formula	symmetry	method	result
Y2TaPdS6	P2_1/c	r²SCAN+rVV10	mass per unit volume 5.55 g cm⁻³; ΔE vs. competing phases 81 meV/atom; atomisation energy per atom 5.59 eV/atom; electronic density of states at the Fermi level N(E_F) 0.24 per eV per atom
Na2CoFeO6	C2/m	r2SCAN	rigidity modulus 69 GPa; elastic modulus 174 GPa
ordered Mg0.4Cd0.6S	Imm2	r2SCAN	mass per unit volume 3.74 g cm⁻³; ΔE vs. competing phases 14 meV/atom; atomisation energy per atom 3.28 eV/atom
AlSiO2N	Cc	r2SCAN	atomic volume 10 Å^3/atom
Bi2Sb2Se3	R-3m	r²SCAN+D4	compression modulus 33 GPa
LaLuTe3	P4/mmm	r²SCAN+rVV10	magnetic moment 0.0 Bohr magnetons per atom
KSrFe3O6	C222_1	r2SCAN	mass per unit volume 3.48 g cm⁻³; atomisation energy per atom 4.96 eV/atom
NbCo2	I4/mmm	r²SCAN+rVV10	magnetic moment 1.0 Bohr magnetons per atom
AgAuCF6	P2_1	r²SCAN+rVV10	magnetic moment 0.0 Bohr magnetons per atom
AlSiTe3	P-31m	r²SCAN+rVV10	calculated E_g 1.4 eV
Sc2MoO5	P1	r2SCAN	mass per unit volume 4.75 g cm⁻³; ΔE vs. competing phases 89 meV/atom; atomisation energy per atom 6.60 eV/atom
BaCdInBi2	I-4m2	r²SCAN+rVV10	enthalpy of formation -0.4 eV/atom
Sm2MoMn3Ge4(001) surface	Pm	r2SCAN	surface formation energy 1.2 J m⁻²
NaGdCr4S8(010) surface	Pmn2_1	r2SCAN	valence band maximum below the vacuum level 4.7 eV
Hf3Zn11(100) surface	Immm	r2SCAN	surface formation energy 1.6 J m⁻²
AuSbO2	Ama2	r²SCAN+rVV10	atomic volume 18 Å^3/atom